First-principles data

| Crystal | Space group | Case | Theory | Remark | Result |
|---|---|---|---|---|---|
| WMo2Al8 | C2/m | - | r2SCAN+SOC | - | density of states within about 0.4 eV of the Fermi level 0.170 states/eV per atom |
| CePtIn | P-62m, #189 | - | DFT (PBEsol) | doubtful: the average over energy may be far from the value at the Fermi level itself, and can even change the other way | density of states within about 0.4 eV of the Fermi level 3.423 states/eV per atom |
| LaScO3 (001) | P21/m, #11 | 19.2 Å film | r2SCAN+rVV10 | - | surface energy 0.82 J/m² |
| Rh14CuAl | P4/mmm, #123 | neutral Al-on-Rh antisite defect (Al_Rh) (site 4 of 5), 32-atom cell, from the pure elements | DFT (PBEsol) | - | formation energy -2.03 eV |
| Cu5Al | - | (10-10) film, about 8 Å thick ({11-20} on the underlying hexagonal axes), with Ru for the outermost Cu | DFT (PBEsol) | - | density of states within about 0.2 eV of the Fermi level 0.829 states/eV per atom |
| ordered Hf0.5Ti0.5Ag | P4mm, #99 | - | DFT (PBEsol) | - | elastic constant C13 112.6 GPa; elastic constant C33 169.5 GPa; elastic constant C44 87.68 GPa; Poisson's ratio (Hill average) 0.310; longitudinal speed of sound in a polycrystal 4.482 km/s; transverse speed of sound in a polycrystal 2.353 km/s |
| ordered Sc2Te0.25Se0.75 | Amm2, #38 | - | HSE06 hybrid DFT | - | density of states within about 0.4 eV of the Fermi level 0.611 states/eV per atom; energy of mixing from Sc2Te and Sc2Se in the I4/mmm structure 15.29 meV/atom |
| Ba2TiSnS6 | P4mm, #99 | - | SevenNet-l3i5 (machine-learned potential) | - | volume 26.9 Å³ per atom |
| Rh2CuAl3 | P2/m | - | DFT (PBEsol) | - | volume 13.1 Å³ per atom |
| SrPtZn | P-6m2 | (11-20) surface, 8.6 Å film | optB88-vdW | - | work function 3.42 eV |
| K2LaO6I | Fm-3m, #225 | - | DFT (PBEsol) | - | bulk modulus 113 GPa |
| NpAs2 | P4/nmm, #129 | - | r2SCAN meta-GGA | - | magnetic moment 1.01 μB per atom |
| Pd5SnGe | P4/mmm | Cd substituting for Sn, 1 in 4 | r2SCAN+SOC | - | density of states within about 0.4 eV of the Fermi level 0.240 states/eV per atom |
| SiO2 | C2/m, #12 | substitutional Br impurity at the O site (Br_O) (site 4 of 8), 1 in 24 | r2SCAN meta-GGA | - | net spin moment of the cell 1 μB; largest spin moment on one atom 0.268 μB |
| ordered Ba1.5Sr0.5Bi2O5 | Pmc21, #26 | - | DFT (PBEsol) | - | formation energy -2.01 eV per atom |
| Ba2MgMoO6 | Fm-3m, #225 | substitutional Cl impurity at the O site (Cl_O), 1 in 24 | r2SCAN meta-GGA | doubtful | net spin moment of the cell 0.482 μB; largest spin moment on one atom 0.175 μB |
| Pb2CdSn2S5 | R-3m | (11-20) surface, 8.1 Å film | DFT-LDA | doubtful: it includes the strain energy of another functional's geometry | surface energy 0.42 J/m² |
| HgSbAs | P3m1 | - | HSE06 hybrid DFT | doubtful: it includes the strain energy of another functional's geometry | formation energy 0.05 eV per atom |
| Au8CuGe2 | C2/m, #12 | - | r2SCAN meta-GGA | - | volume 17.5 Å³ per atom |
| NaLiTe | Pnma, #62 | substitutional Se impurity at the Te site (Se_Te), 1 in 8 | AM05 | - | theoretical widest gap near the Fermi level 2.331 eV; theoretical gap between filled and empty levels 2.331 eV |
| PtPd3Te8 | C2/m, #12 | neutral interstitial Pd (Pd_i), 36-atom cell | DFT (PBEsol) | - | density of states within about 0.4 eV of the Fermi level 0.463 states/eV per atom |
| IrPTe (001) | Pbca, #61 | 6.1 Å film | r2SCAN meta-GGA | - | ionization energy 5.25 eV |
| Ti3Fe2Al | P4/mmm, #123 | - | EAM (force field) | doubtful: it relaxed to a cell whose proportions differ from the given one's by over 8% | shear modulus (Hill average) 31.03 GPa; Young's modulus (Hill average) 83.01 GPa; elastic constant C11 129.3 GPa; elastic constant C12 57.81 GPa; elastic constant C13 79.84 GPa; elastic constant C33 85.47 GPa |
| Mn4Al3 | - | (001) film, about 10 Å thick ({100} on the underlying cubic axes), with Cd for the outermost Al | DFT (PBEsol) | - | work function 4.02 eV |